1. Cs2Co2PtTe6 (P21/c): GGA-PBEsol total magnetic moment per atom 0.00 Bohr magnetons per atom